Computed values

PBE0-D3(BJ)/SMD//B3LYP-D4 with 12 explicit outer waters gives the aqueous equilibrium [FeCl(H2O)5]²⁺ + Cl⁻ ⇌ [FeCl2(H2O)4]⁺ + H2O (remark: the same calculation in ωB97M-V/SMD missed its lab check; the method's mean absolute error on like measurements is 2.2 log units) a lg K for complex formation at 25 °C of -2.3.
ωB97M-V/SMD//B3LYP-D4 with no outer waters predicts that the aqueous complex-formation reaction Cu(H2O)4⁺ + C2H2N3⁻ = Cu(C2H3N3)(OH)⁰ + 3 H2O (ligand, in any protonation state: 1,2,4-triazole) (remark: this method missed its lab check; the method's mean absolute error on like measurements is 8.1 log units) has a lg K for complex formation at 25 °C of 12.5 and a ΔG° of reaction at 25 °C of -71.5 kJ mol⁻¹.
ωB97M-V/SMD//B3LYP-D4 with no outer waters gives the aqueous equilibrium [Cu(NH3)3]⁺ + NH3 ⇌ [Cu(NH3)4]⁺ (remark: this method missed its lab check; the method's mean absolute error on like measurements is 8.1 log units) a lg K for complex formation at 25 °C of -1.7 and a ΔG° of reaction at 25 °C of 9.5 kJ mol⁻¹.
ωB97M-V/C-PCM//B3LYP-D4 with no outer waters predicts that the aqueous equilibrium [In(H2O)6]³⁺ + NH2OH ⇌ [In(NH2OH)(H2O)5]³⁺ + H2O (ligand, in any protonation state: hydroxylamine) (remark: the same calculation in ωB97M-V/SMD missed its lab check) has a lg K for complex formation at 25 °C of 5.9.